Computed values

Task: estimate the PBE0-D3(BJ) result for the gas-phase reaction GaMe(OH)2 → GaMe(OH) + OH.
Answer: reactant Ga-O distance to the leaving group 1.785 Å, Σ(Wiberg-Mayer bond orders) to the leaving ligand 0.84, relaxed bond force constant k_relaxed for the bond that dissociates 358 N/m, Σq_Bader over the atoms of the leaving ligand, reactant state -0.66 e and vertical bond dissociation energy, electronic energy only 440 kJ/mol

Q: What does PBE0-D3(BJ) give for the gas-phase reaction GaBr3(OH2) → GaBr3 + H2O?
A: The reactant Ga-O distance to the leaving group is 2.095 Å, the Σ(Wiberg-Mayer bond orders) to the leaving ligand is 0.32, the relaxed bond force constant k_relaxed for the bond that dissociates is 75 N/m, the Σq_Bader over the atoms of the leaving ligand, reactant state is 0.07 e and the vertical bond dissociation energy, electronic energy only is 92 kJ/mol.

Task: estimate the PBE0-D3(BJ) result for the gas-phase reaction GaF(OH)2 → GaF(OH) + OH.
Answer: reactant Ga-O distance to the leaving group 1.753 Å, Σ(Wiberg-Mayer bond orders) to the leaving ligand 0.90, relaxed bond force constant k_relaxed for the bond that dissociates 418 N/m, Σq_Bader over the atoms of the leaving ligand, reactant state -0.60 e and vertical bond dissociation energy, electronic energy only 422 kJ/mol

Q: What does PBE0-D3(BJ) give for the gas-phase reaction Ga(OH)3 → Ga(OH)2 + OH?
A: The reactant Ga-O distance to the leaving group is 1.766 Å, the Σ(Wiberg-Mayer bond orders) to the leaving ligand is 0.86, the relaxed bond force constant k_relaxed for the bond that dissociates is 394 N/m, the Σq_Bader over the atoms of the leaving ligand, reactant state is -0.63 e and the vertical bond dissociation energy, electronic energy only is 427 kJ/mol.

Task: estimate the PBE0-D3(BJ) result for the gas-phase reaction GaMe2(OSiH3) → GaMe2 + OSiH3.
Answer: reactant Ga-O distance to the leaving group 1.798 Å, Σ(Wiberg-Mayer bond orders) to the leaving ligand 0.79, relaxed bond force constant k_relaxed for the bond that dissociates 323 N/m, Σq_Bader over the atoms of the leaving ligand, reactant state -0.71 e and vertical bond dissociation energy, electronic energy only 486 kJ/mol